Calculated properties

Compound	Symmetry	Case	Functional	Remark	Workfunction [eV]
(10-11)-oriented HfNi6Si6 surface	P6/mmm, hexagonal	7.4 Å thick layer	DFT (PBEsol)	-	4.91
(100)-oriented TiRhCu2 surface	I4/mmm, tetragonal	5.3 Å thick layer	rMS-RPBEl	-	4.32
(100)-oriented RaMnSbF surface	P4/nmm, tetragonal	4.5 Å thick layer	HSE03	not the ground state; doubtful: this k-mesh is coarse for a metal	3.17
(11-20)-oriented LaHfAu2Ga2 surface	P-6m2, hexagonal	4.4 Å thick layer	r2SCAN meta-GGA	-	4.15